crystal; space group; case; method; result; experiment
NbSSe; R3m; -; PBE+D3(BJ); "DOS at the Fermi level 0.923 states/eV per atom; average Fermi velocity 2.435 10⁵ m/s"; -
Y₂MnIrPb₂; #115; -; RPBE; "DOS at the Fermi level 0.668 states/eV per atom; degree of spin polarisation around EF 60.66 %; highest spin moment of any atom 3.820 μ_B"; -
Pd₃Cd₃P₂; #6; -; PBE; DOS at the Fermi level 0.476 states/eV per atom; -
Nb₂HfCN₂; #139; -; PBE; DOS at the Fermi level 0.434 states/eV per atom; -
Mo; Im-3m; -; PBE; "DOS at the Fermi level 0.596 states/eV per atom; average Fermi velocity 8.075 10⁵ m/s; G_Hill 119.5 GPa; Hill-averaged Young's modulus 310.9 GPa; second-order elastic constant C11 466.6 GPa; second-order elastic constant C12 155.8 GPa"; shear modulus = 123 GPa (isotropic-solid value), Young's modulus = 324 GPa (bcc), C11 = 460 GPa (single crystal, 293 K, ultrasonic), C12 = 176 GPa (bcc)
V₂CO; #166; at 6 GPa; LDA; "DOS at the Fermi level 0.486 states/eV per atom; average Fermi velocity 4.555 10⁵ m/s"; -
ordered Sn₀.₅Ge₀.₅; #216; at 4.5 GPa; AM05; DOS at the Fermi level 0.017 states/eV per atom; -
VW; #65; -1% biaxial strain in the (001) plane; revPBE; "DOS at the Fermi level 0.982 states/eV per atom; average Fermi velocity 4.620 10⁵ m/s; elastic strain energy 3.364 meV/atom; mean in-plane normal stress in the tension-positive convention -3.641 GPa"; -
ordered Ta₀.₅Nb₀.₅P; #156; -; PBE; "DOS at the Fermi level 0.442 states/eV per atom; average Fermi velocity 2.031 10⁵ m/s"; -
Mn₂Fe₃; #12; -; LDA (VWN); "DOS at the Fermi level 1.611 states/eV per atom; degree of spin polarisation around EF 55.34 %; highest spin moment of any atom 2.072 μ_B"; -
Cu₇Zn; #10; +1.6% biaxial strain in the (001) plane, other dimensions held; PBE; "DOS at the Fermi level 0.285 states/eV per atom; elastic strain energy 5.357 meV/atom; mean in-plane normal stress in the tension-positive convention 4.514 GPa"; -
WNbS2Te2; P3m1; -; LDA; DOS at the Fermi level 0.849 states/eV per atom; -
Cr₂MoCN₂; #38; -; PBEsol; DOS at the Fermi level 0.576 states/eV per atom; -
ScCd₄; #87; -2% uniaxial strain along [001]; PBE; DOS at the Fermi level 0.545 states/eV per atom; -
CoSi; #194; -; PBEsol; "DOS at the Fermi level 0.841 states/eV per atom; average Fermi velocity 3.497 10⁵ m/s; relative energy vs. the Pmmn polymorph 574.1 meV/atom"; -
ordered Si₀.₅Ge₀.₅; #194; -; PBEsol; "DOS at the Fermi level 0.355 states/eV per atom; average Fermi velocity 11.29 10⁵ m/s; G_Hill 28.09 GPa; Hill-averaged Young's modulus 75.57 GPa; relative energy vs. the Cm polymorph 250.4 meV/atom"; -